Computed values

anatase-type ZrO2 (I41/amd), Y substituting for Zr, 1 in 10; vdW-DF-C09; calculated maximum gap around the Fermi energy: 3.884 eV; calculated occupied-unoccupied gap: 0.000 eV; vs observed: undoped ZrO2 (phase not stated): band gap 5.8 eV (indirect)
CdZn3LaNaP4 (Pm); GGA-PBEsol; m_e*: 0.31 m0
ordered Sn0.25Si0.25Ge0.5 (Pmm2); r2SCAN meta-GGA; calculated occupied-unoccupied gap: 0.000 eV
MoW5(010) surface (Cmmm), film thickness 6.7 Å; r2SCAN meta-GGA; calculated electronic band gap: 0.00 eV
CuAl(001) surface (C2/m), film thickness 21.6 Å; rVV10; workfunction: 4.61 eV
Al2PtTa(010) surface (Pmc21), film thickness 11.3 Å; r2SCAN meta-GGA (remark: doubtful: it includes the strain energy of another functional's geometry); surface energy γ: 2.40 J/m²
actinium mononitride (AcN) (P63mc), (10-10) face, film thickness 14.7 Å; GGA-PBEsol; workfunction: 1.90 eV
ordered Ge0.5Si0.5O2(110) surface (C2221), film thickness 14.9 Å; SevenNet-l3i5 (machine-learned potential); surface energy γ: 0.89 J/m²
ordered Sn0.25Ge0.625Si0.125 (P3m1), neutral vacant Sn site (next to 4 Ge), 32-atom supercell, referenced to the pure elements; SevenNet-0 (machine-learned potential); defect formation energy: 1.12 eV
TaHfC2 (R-3m); MACE-MPA-0 (machine-learned potential); V/N: 11.7 Å³ per atom
GeSi2N4 (Pm), O dopant on a N site (site 3 of 8), 1/16 substitution; GGA-PBEsol; calculated maximum gap around the Fermi energy: 2.011 eV; calculated occupied-unoccupied gap: 0.000 eV
indium pyrosilicate (In2Si2O7) (C2/m); HSE06@PBE; calculated smallest direct gap: 4.440 eV
zinc orthosilicate (Zn2SiO4) (Pbam), (010) face, film thickness 4.7 Å; PBE0; calculated electronic band gap: 4.07 eV; vs observed: bulk Zn2SiO4 (willemite, R-3): band gap 5.4 eV
V4MoWO16 (C2); HSE06 hybrid DFT; calculated electronic band gap: 2.11 eV
ordered MgS0.25Se0.75 (R3m), Sb dopant on a Se site (site 1 of 3), 1/12 substitution; DFT-LDA; substitution energy E_sub: 3.39 eV
cobalt(II) metavanadate (CoV2O6) (C2/m), Mo dopant on a vanadium site, 1/6 substitution; GGA-PBEsol (remark: doubtful); change in average atomic volume: 2.104 %